Calculated properties

Cd2ZnS2Te in P3m1, #156 | r²SCAN+D3(BJ) | volume 26.0 Å³/atom